Cl1 Te1 (space group C2/m, monoclinic) by r2SCAN+D3(BJ) => highest zone-centre vibration of the computed cell 302.7 cm⁻¹
Na2Al2SeS3 (space group P1) by r²SCAN => highest zone-centre vibration of the computed cell 498.6 cm⁻¹, energy of mixing from NaAlSe2 and NaAlS2 in the C2/c structure 3.302 meV/atom
Ir3 Mn1 (space group P4/mmm, tetragonal), +0.75% biaxial strain parallel to (110) by PET-OMat-S (machine-learned potential) (remark: not the ground state) => highest zone-centre vibration of the computed cell 240.3 cm⁻¹, energy relative to the unstrained cell 2.668 meV/atom, mean in-plane stress, positive in tension 4.087 GPa
AlInGaBSbAs3 (space group Pm) by GGA-PBEsol => highest zone-centre vibration of the computed cell 537.1 cm⁻¹, energy of mixing from AlInGaBAs4 and AlInGaBSb4 in the Pm structure -8.734 meV/atom
Br2 Cl4 Pb1 Rb1 Sb1 (space group C2, monoclinic) by PET-MAD-S 1.6 (machine-learned potential) => highest zone-centre vibration of the computed cell 228.9 cm⁻¹, energy of mixing from RbPbSbCl6 and RbPbSbBr6 in the P312 structure -2.482 meV/atom
ordered Mg0.75Hg0.25Te (space group P-43m, cubic) by DFT-LDA => highest zone-centre vibration of the computed cell 270.9 cm⁻¹, energy of mixing from HgTe and MgTe in the F-43m structure 9.113 meV/atom
B1 C1 Y1 (space group P-6m2, hexagonal) by MACE-MPA-0 (machine-learned potential) => highest zone-centre vibration of the computed cell 665.4 cm⁻¹
As1 B1 K3 P1 (space group Cc, monoclinic) by r2SCAN+D3(BJ)-ATM => highest zone-centre vibration of the computed cell 1085 cm⁻¹, energy of mixing from K3BP2 and K3BAs2 in the C2/c structure -0.205 meV/atom
AlIn3N2PAs (space group Pm) by MACE-MPA-0 (machine-learned potential) => highest zone-centre vibration of the computed cell 522.7 cm⁻¹, energy of mixing from In4N2PAs and Al4N2PAs in the Pmm2 structure 26.29 meV/atom
Ca6 S4 Se1 (space group C2/m, monoclinic) by HSE => highest zone-centre vibration of the computed cell 263.9 cm⁻¹, energy of mixing from Ca6S5 and Ca6Se5 in the C2/m structure 4.262 meV/atom
Fe1 In1 Nb1 Ni1 (space group Imm2, orthorhombic) by MACE-MPA-0 (machine-learned potential) => highest zone-centre vibration of the computed cell 200.9 cm⁻¹
Cd2 S3 Zn1 (space group Cmc21, orthorhombic) by GGA-PBEsol => highest zone-centre vibration of the computed cell 315.3 cm⁻¹